{"formula": "MgRuGa", "sg": "Cmcm", "xc": "mBEEF", "remark": "doubtful: the average over energy may be far from the value at the Fermi level itself, and can even change the other way", "mean density of states in a window of roughly ±0.2 eV centred on E_F [states/eV per atom]": 0.398}
{"formula": "W4IrPt3", "sg": "Fmm2", "case": "-0.8% uniaxial strain along [010]", "xc": "DFT (PBEsol)", "mean density of states in a window of roughly ±0.2 eV centred on E_F [states/eV per atom]": 0.548, "strain energy E_s [meV per atom]": 1.738, "uniaxial tensile stress (negative in compression) [GPa]": -4.724}
{"formula": "Sc2FeVO6", "sg": "R3", "case": "-2.4% biaxial strain in the (0001) plane, other dimensions held", "xc": "DFT (PBEsol)", "remark": "doubtful", "mean density of states in a window of roughly ±0.2 eV centred on E_F [states/eV per atom]": 0.344, "degree of spin polarisation around E_F [%]": -100, "largest single-site spin moment (m_max) [Bohr magnetons]": 3.367, "strain energy E_s [meV per atom]": 19.30, "mean in-plane stress σ_∥ (positive = tensile) [GPa]": -12.92}
{"formula": "CoNiAgCu", "sg": "Pmm2", "case": "-0.5% uniaxial strain along [001]", "xc": "DFT-LDA", "mean density of states in a window of roughly ±0.2 eV centred on E_F [states/eV per atom]": 1.149, "avg. Fermi velocity v_F [10⁵ m/s]": 2.376, "degree of spin polarisation around E_F [%]": -64.42, "largest single-site spin moment (m_max) [Bohr magnetons]": 1.548, "magnetocrystalline anisotropy energy (MAE, easy axis positive) [meV per atom]": 0.070, "magnetocrystalline anisotropy energy per unit volume (positive values favor an easy axis) [MJ/m³]": 0.948}